First-principles data

SrLa2 (P-3m1, No. 164), (10-11) surface plane, 9.3 Å thick film by DFT-r2SCAN -> surface energy 0.62 J/m²